Calculated properties

Within r2SCAN+U shifted to the HSE06 gap, heterogenite (cobalt(III) oxyhydroxide) (R-3m, no. 166) is found to have a n_∞ of 2.20, an ε_∞ of 4.84, a refractive index at 589 nm of 2.28, a birefringence Δn at long wavelengths of 0.043, a Δn at 589 nm of 0.049 and an Abbe value of 21.